Formula	Method	Remark	Result
the reaction CH2NH* → CH2N* + H* on Mo(321)	harmonic transition-state theory on r²SCAN+rVV10//rev-vdW-DF2	the same calculation in rev-vdW-DF2 missed its lab check on barriers	log10 of the forward rate constant in s⁻¹ at 200 °C 4.4; log10 of the forward rate constant in s⁻¹ at 300 °C 6.0; log10 of the forward rate constant in s⁻¹ at 400 °C 7.0; log10(k$_{rev}$/s⁻¹) at 300 °C, per site at unit coverages -3.2; log10 of the fraction of gas-phase collisions with the surface that lead to reaction at 300 °C 0.0
loss of one H atom from adsorbed CCHCH(O)CHCC to the Ru(10$\bar{1}$1) surface, leaving CCHCH(O)CCC* and H*	harmonic transition-state theory on optB88-vdW//rev-vdW-DF2	the same calculation in rev-vdW-DF2 missed its lab check on barriers	log10 of the forward rate constant in s⁻¹ at 200 °C -1.7; log10 of the forward rate constant in s⁻¹ at 300 °C 1.0; log10 of the forward rate constant in s⁻¹ at 400 °C 3.0; log10(k$_{rev}$/s⁻¹) at 300 °C, per site at unit coverages 3.0